Computed values

wurtzite GaN in P63mc, Ag on Ga's site, charge +1, spin 3/2, about C3v symmetry, nucleus: Ga with 4 N at 1.94 to 1.95 Å, 6.1 Å from the atom with the most spin, mean of 6 alike by PBEsol on HSE06 geometries -> nuclear quadrupole coupling constant (NQCC) of gallium-69 1.43 MHz, net unpaired spin inside the atomic Voronoi polyhedron 0.001 electrons
amorphous oxide of In and Zn in the atomic ratio 1:2, O atom (neighbours Zn at 1.99 Å (which has 3 O), Zn at 2.01 Å (4 O), In at 2.14 Å (5 O), In at 2.19 Å (6 O); 3.48 Å from the defect) at an O vacancy (charge +2; the missing O was bonded to 2 In and 1 Zn; nearest metals In at 2.1 Å, Zn at 2.2 Å, In at 2.3 Å, Zn at 2.6 Å and Zn at 3.2 Å) by LAK with a full core hole on r2SCAN geometries (remark: such values missed their lab check; a learned potential made the glass) -> O K-edge NEXAFS onset shift referenced to the same atom without the defect -0.26 eV, O K-edge XAS spectral centroid relative to that of the same atom in the absence of the defect 0.04 eV
a Ge dangling bond (backed by three Ge) near the interface of GeO2 on Ge(001), 1.5 Å into the Ge from interface 2, total charge 0, reaction: Ge-H + H2O → Ge-OH + H2 by HISS + transition-state theory with a kT/h prefactor (remark: one path at one site in one model; not checked against measurements) -> log10 k<sub>f</sub> (k<sub>f</sub> in s⁻¹, ZPE-corrected) at 125 °C -12.5, log10 k<sub>f</sub> (k<sub>f</sub> in s⁻¹, ZPE-corrected) at 400 °C -1.9
reaction MoH2Cp2* → MoH2(Cp)* + (Cp)* on Si-terminated tetragonal MoSi2(112) precovered with 19.4 Mo per nm², 1.65 nm² cell by rev-vdW-DF2 (remark: this method missed its lab check on clean surfaces' barriers; the surface itself rearranges; the clean surface's value is doubtful; DFT didn't follow the whole path) -> E<sub>TS</sub>(covered) − E<sub>TS</sub>(clean), both relative to the gas phase -3.84 eV
magnesium cadmium telluride Mg<sub>3</sub>CdTe<sub>4</sub> in P-43m, #215, silicon-for-tellurium substitution (SiTe), an ordered alloy by r2SCAN+rVV10 (remark: the spin is unsure) -> m<sub>loc</sub>(Si), q = -1, PAW-sphere projection 0.21 μ_B
rhodium aluminide (RhAl) in Pm-3m, #221, interstitial helium atom (He<sub>i</sub>), most stable site, He next to 1 Al and 1 Rh by r2SCAN -> He vibrational energy ħω (lowest of three modes, frozen host lattice) 55 meV, energy quantum of the second-highest of the three localised helium vibrations with the host held fixed 55 meV, ħω_max of the three He modes (fixed host) 136 meV
AbC–BccB-stacked parallel van der Waals heterobilayer of GaSe-type InS on ZrSe<sub>2</sub>, sites lettered from the bottom, anions in capitals, strained to a common lattice by HSE06 on r2SCAN+rVV10 geometries (remark: not checked against measurements) -> theoretical E<sub>g</sub> 1.3 eV
Ni(CH2CHCH2)Cp adsorbed on Ni/Si-terminated NiSi(111) precovered with 7.8 Ni per nm², 1.16 nm² cell by rev-vdW-DF2 (remark: this method missed its lab check on clean surfaces; it binds differently on the clean surface) -> ΔΔE_ads vs. clean surface (positive = weaker binding) -1.75 eV
single F-for-O substitution in an amorphous oxide with cation composition In:Ga:Zn = 1:1:2, at an O site originally bonded to Ga at 1.84 Å, Ga at 1.88 Å, Zn at 1.97 Å by HSE06 (relaxed in HSE06) (remark: a learned potential made the glass; not checked against measurements; one site in one model; includes a lasting rearrangement of the glass) -> Fermi level, counted upwards from the conduction band minimum, at which the ion takes two electrons and parts into a neutral O vacancy and a distant ion (charge +1) 0.55 eV
monoclinic HfO2 in P21/c, Sn on Hf's site next to W on Hf's site, charge +1, spin 1/2, about C1 symmetry, nucleus: W with 7 O at 1.93 to 2.21 Å, part of the defect and with the most spin by HSE06 (remark: transition-metal guests' couplings missed their lab check; the orbital term is left out, and may be large; the isotropic part lacks core polarization; in a test radical the isotropic part was over 25% off the all-electron value) -> anisotropic ¹⁸³W hyperfine coupling constant b (A∥ = a + 2b) 37.6 MHz
gallium aluminum antimonide GaAlSb<sub>2</sub> in P-4m2, #115, interstitial ruthenium atom (Ru<sub>i</sub>), an ordered alloy by DD-RSH-CAM (remark: a lower state may be missing; a charge may not be stable; this method missed its lab check) -> highest thermodynamically stable charge state 1 e, minimum stable charge q<sub>min</sub> 0.00 e
molybdenum (Mo) in Im-3m, #229, Cl-S complex formed by replacing two Mo atoms with one Cl and one S, 108-site supercell, 3.09 Å apart, on lattice sites 3.15 Å apart, sharing no host neighbours by RPBE on rescaled r2SCAN geometries (remark: the same calculation in r2SCAN missed its lab check on indium's pairs in Cu and Ag) -> binding energy of the complex (positive if association is favoured) 0.632 eV
gas-phase dissociative ionization e⁻ + Ti(OMe)3(OSiMe3) → Ti(OMe)2(OSiMe3) + OCH3⁺ (rearranged) + 2 e⁻ by B2GP-PLYP-D3(BJ)//ωB97X-D3(BJ) (remark: not checked against measurements) -> thermochemical reaction threshold ΔE(0 K) 11.38 eV
gaseous Pt(CO)2(thf), name: dicarbonyl(tetrahydrofuran)platinum by r2SCAN-D4//ωB97X-D3(BJ) (remark: not checked against measurements) -> ionisation energy (vertical) 8.33 eV, adiabatic ionization energy 7.46 eV, EA_vert 0.45 eV, AEA to a weakly bound anionic complex of fragments 1.12 eV, VDE of the anionic complex of weakly interacting fragments 1.46 eV
H-passivated Si<sub>0.5</sub>Ge<sub>0.5</sub>(100)-2×1 surface with one H atom per dimer atom, band of the bend of SiH bonded to three Ge (2 modes per cell) at the reacting site after the step Si-H* + Hf(NMe2)4 → Si-Hf(NMe2)3* + HNMe2, 1.2 nm² cell by PBEsol (remark: not checked against measurements; one random arrangement of the alloy; the product may have lower forms) -> infrared band strength per cell for out-of-plane polarisation 0.3 km/mol
α-cristobalite SiO2(101) with 4.9 single silanols per nm², reaction O-GaMe2* + Me2NNH2 → O-GaMe(NHNMe2)* + CH4 (co-reactant's ligand exchange; following O-H* + GaMe3 → O-GaMe2* + CH4; the grafted Ga is bonded to one O and one OH of the surface), 1.63 nm² cell by transition-state theory on HSE06-D3(BJ)//r2SCAN+rVV10 with a ωB97M-V cluster correction (remark: r2SCAN+rVV10 missed its lab check on barriers) -> base-10 logarithm of the forward reaction rate constant (s⁻¹) from the adsorbed complex at 100 °C -6.2, base-10 logarithm of the forward reaction rate constant (s⁻¹) from the adsorbed complex at 200 °C -2.4, base-10 logarithm of the forward reaction rate constant (s⁻¹) from the adsorbed complex at 300 °C 0.0, base-10 logarithm of the forward reaction rate constant (s⁻¹) from the adsorbed complex at 400 °C 1.7
rutile TiO2 with 1 Dy for Ti and 1 F for O in 16 formula units, lowest arrangement found, stress-free, space group Cm, the ideal rutile cell's axes a ≤ b, single domain at 0 K and fixed strain by r2SCAN+rVV10 with PBEsol's Born charges and ε∞ (remark: this method missed its lab check; the rutile cell can't hold a distortion that may lower it; the cell is polar, so this may be a frozen ferroelectric's response; undoped rutile TiO2 comes out much too soft) -> c-axis large-signal dielectric constant κ for a ±1 MV/cm field swing 212, induced polarization along c at 1 MV/cm 18.70 μC/cm2, stored energy density at 1 MV/cm along the c axis 8.89 J/cm³
2H-aluminum nitride, nickel-for-aluminum substitution (NiAl), charge -2, 1 unpaired electron by HSE06 (partly with r2SCAN force constants) + T-matrix (remark: not checked against measurements; the defect's scattering is probably a little low; a charged defect's resonance can depend on the cell's size; leaves out scattering by the defect's spin or reorientation; rough, as an atom is too loosely held to be harmonic) -> lowest resonance frequency in phonon scattering from the phase shifts, including broad resonances 1.3 THz
clean Pd(111) surface, surface Pd atom (bonded to 9 Pd, and to Mg of the adsorbate; level with the adsorbate-free surface's top heavy atom; one of 3 alike) beside reacted MgCp2 (split into C5H5Mg (on Pd) and C5H5 (on Pd)), coverage 0.95 per nm² by r2SCAN on r2SCAN+rVV10 geometries (remark: other products may be lower) -> ground-state Bader charge of Pd -0.29 e, Bader charge of Pd with the core hole (hole charge included) -0.06 e, difference between the highest and lowest initial-state Pd 3d5/2 shifts of like atoms 0.09 eV
clean (110) surface of InAs, C atom (in C2H5; bonded to 3 H and C) of the adsorbed product of the step ZnEt2 → ZnEt* + Et*, coverage 0.64 per nm² by PBEsol ΔSCF on r2SCAN+rVV10 geometries (remark: not checked against measurements; the product may have lower forms) -> core-level C 1s binding-energy shift relative to C bonded to 3 H and C in gaseous ZnEt2 -1.35 eV
InAlP2 (P-4m2) with Cd on 12.5% of the In sites (1.4×10²¹ cm⁻³), ordered alloy, periodic array of neutral dopants, at the undoped r2SCAN lattice, no spin-orbit coupling by TASK on r2SCAN geometries (remark: not checked against measurements) -> energy of the electron valley a fraction 0.21 from Γ toward Z, referenced to the CBM, undoped host 0.108 eV, Δ(E<sub>valley</sub> − E<sub>CBM</sub>) on doping for the conduction valley at fraction 0.21 from Γ toward Z 0.004 eV, conduction valley energy at R relative to the CB edge, undoped host 0.102 eV, change on doping in the energy of the conduction valley at R relative to the band edge 0.009 eV
splitting of surface-bound Ta(CH<sub>3</sub>)<sub>3</sub>Cl<sub>2</sub> into adsorbed Ta(CH<sub>2</sub>)(CH<sub>3</sub>)<sub>2</sub>Cl<sub>2</sub> and one hydrogen adatom on the aluminum-terminated (110) face of Al<sub>3</sub>Ta precovered with 7.2 chlorine atoms per square nanometer, 1.4 nm² cell by harmonic transition-state theory on RPBE//rev-vdW-DF2 (remark: the surface itself rearranges; the layer rearranges into a lower form than its reference; the layer has a lower arrangement that the search missed; counts from the reactant's rearranged layer; may include a further rebuilding of the surface; a lower path may have been missed; may be too fast, as any rise to the separated fragments isn't counted; the reactant is unbound in this method, so this means little) -> log10 k<sub>fwd</sub> (s⁻¹) at 200 °C -8.6, log10 k<sub>fwd</sub> (s⁻¹) at 300 °C -4.8, log10 k<sub>fwd</sub> (s⁻¹) at 400 °C -2.2
amorphous In-Zn oxide (In:Zn = 2:1), O atom (bonded to 2 In and 2 Zn at 1.97 to 2.18 Å), defect-free, quenched sample 8 by r2SCAN (remark: such values missed their lab check; a learned potential made the glass) -> NQCC C_Q for ¹⁷O 1.58 MHz, η<sub>Q</sub> 0.56
S<sub>3</sub>SeZn<sub>4</sub> in P-43m, #215, scandium-for-zinc substitution (ScZn), an ordered alloy by DD-RSH-CAM (remark: less sure for a partly filled d or f shell; a lower state may be missing; a charge may not be stable; this method missed its lab check) -> E(0/+) - E<sub>VBM</sub> 3.39 eV, E<sub>CBM</sub> - E(0/+) 0.31 eV, E(-/0) - E<sub>VBM</sub> 3.45 eV, E<sub>CBM</sub> - E(-/0) 0.25 eV